Compound, Symmetry, System, Method, Computed band gap [eV]
triclinic IrZr24O47, P1, -, r2SCAN, 1.03
monoclinic PbCa4O5, C2/m, -, HSE06, 3.62
orthorhombic Si3C2, Pnna, -, HSE06, 1.78
orthorhombic Ge3Se5, Pmmn, -, r2SCAN, 0.00
orthorhombic Pt3Fe5, Cmmm, -, r2SCAN, 0.00
triclinic V6Hf2CuO18, P-1, -, HSE06, 2.69
orthorhombic Li3PSe4, Pmn2_1, start: r²SCAN, GW (G₀W₀@r2SCAN), 3.77
monoclinic Ga4AuNa3Si8O24, P2, -, HSE06, 3.97
rhombohedral Ti2Al18Ga4NiMg2Na2O41, R3m, -, r2SCAN, 1.85
cubic BeZn3Te4, P-43m, -, DD-r2SCANH with spin-orbit coupling, 2.74
tetragonal Mg15AgO16, I4/mmm, -, HSE06, 1.77
(As4SeS2)(As4S3)2, P-1, -, HSE06, 2.73